First-principles data

| compound | symmetry | system | expt. | functional | calculated electronic band gap [eV] |
|---|---|---|---|---|---|
| B1 Ga1 Ti1 | P-6m2 | +1% (0001) biaxial strain, out-of-plane dimension fixed | - | DFT-HSE06 | 0.00 |
| Cl3 H4 N1 Sn1 | R3 | at a pressure of 4.5 GPa | - | HSE06+D3 | 1.10 |
| VP | I41md | - | - | r2SCAN+rVV10 | 0.00 |
| HfTiO4 | P2/c | on the lattice of HfZrO4 | HfTiO4 (orthorhombic, Pbcn): optical gap = 3.42 eV (film, annealed, indirect allowed transition, XPS Hf:Ti 0.38:0.62, optical absorption) | DFT-HSE06 | 4.16 |
| calcium thiosilicate | Ama2 | - | - | r2SCAN+D3(BJ) | 3.55 |
| Al2 F6 Pd1 | Fm-3m | - | - | TASK | 0.36 |
| Ag2 Se3 Te1 Y2 | Cm | - | - | DFT-HSE06 | 1.56 |
| Nb5 Se12 Ta1 Zr2 | P1 | - | - | DFT-HSE06 | 1.03 |
| InSiS3 | P-31m | - | - | rVV10 | 0.88 |
| As3 In8 P4 Sb1 | P3m1 | - | - | AM05 | 0.00 |
| Cu2 Se4 Si1 Sr1 | I-42m | in the CaCu2SiSe4 lattice | - | BEEF-vdW | 1.08 |
| Ag1 Ti1 Zr1 | I4mm | uniaxially strained by +2% along [100] | - | rev-vdW-DF2 | 0.00 |